Formula	System	Functional	Remark	Change in adsorption energy from the clean surface (positive if weaker) [eV]
BH2 adsorbed on the (211) face of rhodium with an existing adlayer of 1.7 acac/nm²	1.78 nm² cell, acac: acetylacetonate	optB88-vdW//rev-vdW-DF2	the same calculation in rev-vdW-DF2 missed its lab check on clean surfaces; an adsorbed state may be short-lived; the clean surface's cell may differ in width	0.05
CH3CHOH adsorbed on Mo(110) precovered with 1.7 C6H6 per nm²	1.75 nm² cell	rev-vdW-DF2	this method missed its lab check on clean surfaces; the clean surface's cell may differ in width	0.26
BH2 on Ir(211) with 1.6 hfac nm⁻² preadsorbed	1.82 nm² cell, hfac: hexafluoroacetylacetonate	r²SCAN+rVV10//rev-vdW-DF2	the same calculation in rev-vdW-DF2 missed its lab check on clean surfaces; an adsorbed state may be short-lived; the clean surface's cell may differ in width	0.34
SiHI2 adsorbed on the O-precovered (12.9 nm⁻²), Si-terminated (112) surface of tetragonal WSi2	supercell area of 1.24 nm²	RPBE//rev-vdW-DF2	the same calculation in rev-vdW-DF2 missed its lab check on clean surfaces; the surface itself rearranges; an adsorbed state may be short-lived; may include a further rebuilding of the surface	1.02
OOH adsorbed on Ru(0001) precovered with 5.9 CH3 per nm²	1.02 nm² cell	rev-vdW-DF2	this method missed its lab check on clean surfaces; an adsorbed state may be short-lived; a bond is so stretched that an adsorbate may be little more than its pieces; includes a transfer of charge that depends on the cell, and is probably overstated	0.43
SiH3N(CH3)2 adsorbed on Ru/Si-terminated CsCl-type RuSi(110) precovered with 6.2 CO per nm²	supercell area of 0.97 nm²	optB88-vdW//rev-vdW-DF2	the same calculation in rev-vdW-DF2 missed its lab check on clean surfaces; the surface itself rearranges; an adsorbed state may be short-lived; it may split as it lands	0.56
Co(CH2CHCH2)(CO)3_ad on the CoSi(100) facet terminated by both Co and Si and already bearing I adatoms at an areal density of 5.1 nm⁻²	supercell area of 1.56 nm²	rev-vdW-DF2	this method missed its lab check on clean surfaces; an adsorbed state may be short-lived; it binds differently on the clean surface	1.63
SiH2CH3 on the Si-terminated (112) surface of tetragonal MoSi2 bearing 1.8 C6H6 species per nm²	supercell area of 1.65 nm²	optB88-vdW//rev-vdW-DF2	the same calculation in rev-vdW-DF2 missed its lab check on clean surfaces; the clean surface's cell may differ in width	0.13
SiH2I2 on Si-terminated Mo3Si(110) with a preadsorbed PF3 density of 3.7 × 10¹⁴ cm⁻²	supercell area of 1.35 nm²	RPBE//rev-vdW-DF2	the same calculation in rev-vdW-DF2 missed its lab check on clean surfaces; the layer rearranges into a higher form than its reference, and a lower one may exist; an adsorbed state may be short-lived; it may split as it lands	1.95
Pt(CH3)2(CO)2 adsorbed on a PtSi(011) slab (axes b < a < c), Si-terminated and precovered with 15.8 Si per nm²	supercell area of 1.58 nm²	RPBE//rev-vdW-DF2	the same calculation in rev-vdW-DF2 missed its lab check on clean surfaces; the surface itself rearranges; it may split as it lands; the search may have missed a lower arrangement of the layer	0.22
adsorbed AlI3 on dmap-precovered (2.4 nm⁻²) Al/Ni-terminated NiAl(110)	1.64 nm² cell, dmap: 1-dimethylamino-2-propoxide	rev-vdW-DF2	this method missed its lab check on clean surfaces; it may split as it lands; the layer has a lower arrangement that the search missed; the clean surface's cell may differ in width	0.48
SiH3N(CH3)2 adsorbed on Si-terminated CoSi2(111) precovered with 4.0 (Cp) per nm²	1.49 nm² cell	rev-vdW-DF2	this method missed its lab check on clean surfaces; an adsorbed state may be short-lived; the layer has a lower arrangement that the search missed; the clean surface's cell may differ in width; it binds differently on the clean surface	0.48
TiF4 adsorbed on the Al-terminated Al3Ti(110) surface pre-covered by 17.1 H nm⁻²	supercell area of 1.4 nm²	optB88-vdW//rev-vdW-DF2	the same calculation in rev-vdW-DF2 missed its lab check on clean surfaces; the search may have missed a lower arrangement of the layer; it binds differently on the clean surface	1.32
Cu(hfac)(cod) adsorbed on Al-terminated θ-CuAl2(001) precovered with 3.8 C2H5 per nm²	1.83 nm² cell, cod: 1,5-cyclooctadiene, hfac: hexafluoroacetylacetonate	optB88-vdW//rev-vdW-DF2	the same calculation in rev-vdW-DF2 missed its lab check on clean surfaces; the layer rearranges into a higher form than its reference, and a lower one may exist; an adsorbed state may be short-lived; it may split as it lands; a bond is so stretched that an adsorbate may be little more than its pieces; the clean surface was searched harder than the layer; it binds differently on the clean surface	0.73
Al(C2H5)3 on Al-terminated γ-TiAl(110) with 8.8 Cl nm⁻² preadsorbed	supercell area of 1.37 nm²	r²SCAN+rVV10//rev-vdW-DF2	the same calculation in rev-vdW-DF2 missed its lab check on clean surfaces; the surface itself rearranges; the layer rearranges into a lower form than its reference; an adsorbed state may be short-lived; it may split as it lands; the search may have missed a lower arrangement of the layer; may include a further rebuilding of the surface; the layer is metastable; the slab's lower magnetic state isn't used; it binds differently on the clean surface	0.62